DFT results

Crystal; Case; Theory; Remark; Result
Ru(0001) with O adatoms occupying 25% of the hcp hollow sites in a (2×2) array; reaction Hf(OtBu)4 → Hf(OtBu)3* + OtBu* (Hf(OtBu)4 = tetrakis(tert-butoxo)hafnium), simulation cell cross-section 1.76 nm²; RPBE//r2SCAN+rVV10; "r2SCAN+rVV10 missed its lab check on barriers; the saddle covers only part of the step; the saddle may be that of another motion"; transition-state energy (relative to the separated reactants) 3.07 eV
amorphous HfO2 at an OH density of 6.7 per nm² with adsorbed Mo(cht)(CO)2*, formed by loss of CO from Mo(cht)(CO)3; reaction Mo(cht)(CO)2* + H2 → Mo(cht)(CO)(H2)* + CO (with further changes of bonds), lateral cell area 1.19 nm², under 10 Pa of gas; transition-state theory on HSE06-D3(BJ)//r2SCAN+rVV10; "not checked against measurements; a higher saddle may lie on the way; a lower path may exist; one patch of a glass that a learned potential made; other bonds change too; the precursor's own reaction is doubtful; the reference surface relaxed to a lower form; the surface rearranged as it relaxed; with estimated vibrations"; "log10 of the net rate per site in s⁻¹, ignoring competing reactions (150 °C) -26.5; log10 of the net rate per site in s⁻¹, ignoring competing reactions (250 °C) -20.8; log10 of the net rate per site in s⁻¹, ignoring competing reactions (350 °C) -17.0; log10 of the net rate per site in s⁻¹, ignoring competing reactions (450 °C) -14.2"
(101) surface of α-cristobalite SiO2 with 4.9 Si–H bonds per nm²; tetrakis(ethylmethylamido)hafnium adsorbed, simulation cell cross-section 1.63 nm²; r2SCAN+rVV10; -; "shortest distance from the molecule's Hf to the surface's H 3.06 Å; net Bader charge of the adsorbed molecule 0.01 e"
Si(100)-(2×1), with one H on each dimer atom; "H2O adsorbed on a full inhibitor layer of butylphosphonic acid (bound by BuPO3H2 + H* → PC4H10O3* + H2; 5.1 per nm²), 1.18 nm² cell"; r2SCAN+rVV10; -; "change in the cell's dipole moment on adsorption (positive if its positive end points outward) 0.14 e Å; zero-point correction to the adsorption energy 0.08 eV; harmonic entropy of adsorption (250 °C, 1 bar) -148 J/(mol K)"
bare (111) face of copper; "(benzene)(1,3-cyclohexadiene)ruthenium adsorbed on a full inhibitor layer of aniline (bound by aniline → C6H6N* + ½ H2; 5.4 per nm²), less one molecule per cell,, lateral cell area 1.48 nm², under 10 Pa of gas"; transition-state theory on r2SCAN+rVV10; "not checked against measurements; with estimated vibrations"; log10 of the equilibrium fractional coverage by the intact molecule, ignoring reactions (250 °C) -8.2
pristine TiN(100); "reaction [C7H6O]* + Ru(tmm)(CO)3 → [C7H6O]Ru(tmm)(CO)2* + CO (Ru(tmm)(CO)3 = tricarbonyl(trimethylenemethane)ruthenium) at a full inhibitor layer of benzaldehyde (bound by benzaldehyde → benzaldehyde*; 2.2 per nm²), less one molecule per cell,, lateral cell area 1.78 nm², under 10 Pa of gas"; transition-state theory on r2SCAN+rVV10; "not checked against measurements; from a constrained structure, not a true saddle; the separated products may be too high; with estimated vibrations"; "log10 of the net rate per site in s⁻¹, ignoring competing reactions (150 °C) -8.0; log10 of the net rate per site in s⁻¹, ignoring competing reactions (250 °C) -6.9; log10 of the net rate per site in s⁻¹, ignoring competing reactions (350 °C) -6.2"
bare W(110); "reaction Al(iBu)3 → Al(iBu)2* + iBu* (Al(iBu)3 = triisobutylaluminium) at a full inhibitor layer of aniline (bound by aniline → C6H6N* + ½ H2; 2.7 per nm²), less one molecule per cell,, 1.48 nm² cell, gas at 10 Pa"; transition-state theory on optB88-vdW//r2SCAN+rVV10; "not checked against measurements; from a constrained structure, not a true saddle; the product can fall back, so it assumes a further step that takes 1 s; with estimated vibrations"; "log10 of the net rate per site in s⁻¹, ignoring competing reactions (150 °C) -1.0; log10 of the net rate per site in s⁻¹, ignoring competing reactions (250 °C) -1.0; log10 of the net rate per site in s⁻¹, ignoring competing reactions (350 °C) -2.5"
OH/NH-covered β-Si3N4(0001), with 6.0 OH nm⁻² and 6.0 NH nm⁻²; "MoCl5 adsorbed on a full inhibitor layer of bis(dimethylamino)dimethylsilane (bound by SiMe2(NMe2)2 + H* → SiC4H12N* + C2H7N; 2.0 per nm²), simulation cell cross-section 1.50 nm²"; rev-vdW-DF2//r2SCAN+rVV10; "not checked against measurements; the slab has a lower form"; molecular adsorption energy (negative if bound) -0.60 eV